Calculated properties

Crystal; Space group; Case; Theory; Remark; Defect formation energy [eV]
ordered Hf0.625Zr0.375C; P3m1, trigonal; neutral Zr vacancy (site 2 of 3), 48-atom supercell, elemental reference states; r2SCAN+SOC; doubtful: it includes the strain energy of another functional's geometry; 8.0
TiIrRhGa; I-4m2; neutral Rh-on-Ti antisite, 32-atom cell, from the pure elements; r2SCAN; -; 2.4
HfTaV2Ge2; P4mm, tetragonal; neutral Hf vacancy, 24-atom supercell, elemental reference states; PET-MAD-S 1.6 (machine-learned potential); -; 3.5
CaIr4Si2; P4_2/mnm, tetragonal; neutral antisite Ir on the Ca sublattice, 28-atom supercell, elemental reference states; HSE06; doubtful: it includes the strain energy of another functional's geometry; 4.2
K2Y4Cu4Se9; C2/m; neutral Se interstitial, 38-atom cell, from the pure elements; r2SCAN; -; 0.7
KIO3; R3; neutral K vacancy (12-fold site), 40-atom cell, from the pure elements; SevenNet-l3i5 (machine-learned potential); -; 4.0
ZrPdSb; Pnma, orthorhombic; neutral antisite Pd on the Zr sublattice, 24-atom supercell, elemental reference states; HSE06; doubtful: it includes the strain energy of another functional's geometry; 1.0
Ta2TiC3; P-3m1, trigonal; neutral Ta vacancy (site 2 of 2), 48-atom supercell, elemental reference states; TM; doubtful: it includes the strain energy of another functional's geometry; 5.8
tungsten trioxide; P-42_1m, tetragonal; neutral Cu in an interstitial position, 32-atom supercell, W-rich conditions; r2SCAN; -; 1.4
Ga5AlN5As; P3m1, trigonal; neutral As vacancy, 48-atom supercell, elemental reference states; r2SCAN; doubtful: it includes the strain energy of another functional's geometry; -0.9
ordered PbS0.75Se0.25; P-1, triclinic; neutral Pb vacancy (next to 4 S and 2 Se), 32-atom supercell, elemental reference states; HSE06; doubtful: it includes the strain energy of another functional's geometry; 2.7
Sc3Pt2Zn9; C2/m; neutral Pt vacancy, 28-atom cell, from the pure elements; PET-MAD-S 1.6 (machine-learned potential); -; 2.6
Y2Ni4AlSi3; P-4m2, tetragonal; neutral antisite Al on the Si sublattice (4-fold site), 30-atom supercell, elemental reference states; r2SCAN; -; 0.5
Y3Au2Ga; P4/mmm, tetragonal; neutral antisite Ga on the Au sublattice, 24-atom supercell, elemental reference states; MACE-MPA-0 (machine-learned potential); -; 0.6
Sn2Si6C7Ge; Cm, monoclinic; neutral Sn vacancy (site 2 of 2), 32-atom supercell, elemental reference states; r2SCAN+SOC; doubtful: it includes the strain energy of another functional's geometry; 3.8
Hf2ZrIrAu2Al3; Amm2, orthorhombic; neutral antisite Hf on the Al sublattice (site 2 of 2), 36-atom supercell, elemental reference states; r2SCAN+SOC; doubtful: it includes the strain energy of another functional's geometry; 1.2
Sr2Pd4Sn3As; P-4m2, tetragonal; neutral antisite Sn on the Pd sublattice (site 2 of 3), 30-atom supercell, elemental reference states; optPBE-vdW; doubtful: it includes the strain energy of another functional's geometry; 1.1
SnSb3; Pmm2, orthorhombic; neutral H in an interstitial position, 32-atom supercell, Sn-rich conditions; PBEsol; doubtful: it relaxed to a cell whose proportions differ from the given one's by over 8%; 0.9
InGa2P2Sb; Cm, monoclinic; neutral P vacancy (next to 3 Ga and 1 In), 36-atom supercell, elemental reference states; PBEsol; doubtful; 2.5
Pb6SSe2Te3; P1, triclinic; neutral Pb vacancy (next to 4 Se and 2 Te), 24-atom supercell, elemental reference states; r2SCAN; doubtful: it includes the strain energy of another functional's geometry; 2.0
Y2HfIr3; P4/mmm, tetragonal; neutral Ir vacancy (12-fold site), 24-atom supercell, elemental reference states; PBEsol; -; 1.3
Sc2Cu2Si3; P2_1/m, monoclinic; neutral antisite Cu on the Sc sublattice (12-fold site), 28-atom supercell, elemental reference states; LDA; doubtful: it includes the strain energy of another functional's geometry; 3.3
SrCa2YPt; P4/mmm, tetragonal; neutral antisite Ca on the Y sublattice, 30-atom supercell, elemental reference states; r2SCAN+D3(BJ)-ATM; doubtful: it includes the strain energy of another functional's geometry; 0.0
ordered Ge0.5625Si0.4375; Pmm2, orthorhombic; neutral Ge vacancy (site 6 of 9), 32-atom supercell, Ge-rich conditions; AM05; doubtful: it includes the strain energy of another functional's geometry; 2.5
Mg12PtIn3; P4/mmm, tetragonal; neutral native In interstitial, 32-atom supercell, elemental reference states; r2SCAN; -; 1.3
beta-potassium silanide; -; neutral Si vacancy, 40-atom supercell, elemental reference states; TM; doubtful: it includes the strain energy of another functional's geometry; 1.3
ordered Ga0.4Al0.6; R-3m, rhombohedral; neutral Al vacancy (next to 6 Al and 6 Ga), 65-atom supercell, Al-rich conditions; HSE06; doubtful: it includes the strain energy of another functional's geometry; 0.1
NpCo2; Fd-3m, cubic; neutral Co vacancy, 24-atom supercell, Np-rich conditions; LDA; doubtful: it includes the strain energy of another functional's geometry; 1.3
Mg4In3Ga2; C2/m, monoclinic; neutral In vacancy (next to 3 Ga, 2 In and 7 Mg), 36-atom supercell, elemental reference states; r2SCAN+SOC; doubtful: it includes the strain energy of another functional's geometry; 0.7
Ni3AuSb8; R-3, rhombohedral; neutral antisite Ni on the Sb sublattice (next to 3 Ni and 1 Sb), 48-atom supercell, elemental reference states; r2SCAN; -; 2.4
ordered Hf0.5Zr0.25Ti0.25O2; P-42m, tetragonal; neutral native Zr interstitial, 24-atom supercell, elemental reference states; PBEsol; -; 0.8
AuAgS4; P2/c; neutral Ag-on-Au antisite, 24-atom cell, from the pure elements; MACE-MPA-0 (machine-learned potential); doubtful: it relaxed to a cell whose proportions differ from the given one's by over 8%; 0.3